compound  symmetry  system  method  remark  mean electron mass [electron masses]
rhombohedral F6 Ge1 Sr1  R-3m, rhombohedral  -  DFT-PBEsol  -  0.58
monoclinic C4 O2 Se4  P21/c, monoclinic  -  rVV10  doubtful  2.58
orthorhombic Ag1 Cs1 O2  Pmmm, orthorhombic  -  LDA (VWN)  -  0.87
rhombohedral Al2 Ba1 O6 Zr1  R32, rhombohedral  on the lattice of BaAl2TiO6  DFT-r2SCAN  -  1.55